Calculated properties

According to PBEsol, the polar Pca2₁ phase of HfO2 with 12.5 cat.% Sc and 6.25 cat.% W (no applied stress, one quasirandom Hf26Sc4W2O64 supercell, lowest-energy route found for polarity inversion of 32 f.u., path unconstrained) (remark: not checked against measurements) has a polarization switching barrier of 38.7 meV per formula unit.